DFT results

Crystal & Functional & Result \\
\hline
In(110) [I4/mmm] on Ca3Ti2O7(100) [Cmc21] & r²SCAN+rVV10 & shortest interatomic distance across the interface 2.30 Å; interfacial dipole energy 2.14 eV \\
MgCl2(0001) [P-3m1] on 4H SiC(0001)A & r²SCAN+rVV10 & shortest interatomic distance across the interface 3.18 Å \\
PrPt2(110) [Fd-3m] on Li3Sb(110) [Fm-3m], coincidence cell 3 & r²SCAN+rVV10 & shortest interatomic distance across the interface 2.59 Å; interfacial dipole energy -0.906 eV \\
I4/mcm Ta2Si(101) on Pmc21 AlGaN2(010) [wurtzite (10-10)], fit 2 & r²SCAN+rVV10 & shortest interatomic distance across the interface 1.86 Å; interfacial dipole energy -0.237 eV \\
Bi3Se4(0001) [R-3m] on BaF2(111) [Fm-3m] & r²SCAN+rVV10 & shortest interatomic distance across the interface 3.32 Å; interfacial dipole energy 0.483 eV \\
Pd3Sn(110) [Pm-3m] on Ca3AsN(100) [Pnma] & r²SCAN+rVV10 & shortest interatomic distance across the interface 2.21 Å; interfacial dipole energy 2.61 eV \\
P4/nmm WO3(001) on Cmc21 Bi2SiO5(100) & r²SCAN+rVV10 & shortest interatomic distance across the interface 2.06 Å \\
Cmcm YGe3(010) on P4/nmm NaMgAs(001) & r²SCAN+rVV10 & shortest interatomic distance across the interface 2.70 Å; interfacial dipole energy 2.30 eV \\